Calculated properties

At the r²SCAN level, a Ga atom (bonded to 4 O; 2.55 Å from the defect) at interstitial H (charge -1; as H on metal; nearest metals Ga at 1.6 Å, Ga at 1.8 Å, Ga at 2.6 Å, Zn at 2.7 Å and Zn at 3.4 Å) in low-density non-crystalline InGaZnO4 (mass density 5.24 g/cm³) (remark: not checked against measurements; a learned potential made the glass; usually not the lowest form at this charge; without the cell's charged background, about 0.2 eV higher per unit of positive charge; with the core hole its sign may differ) shows a Ga 1s binding energy shift in the initial-state approximation, relative to the Ga mean in the pristine film of -0.17 eV and an initial-state Ga 1s core-level binding energy shift relative to the same atom in the defect-free structure of -0.01 eV.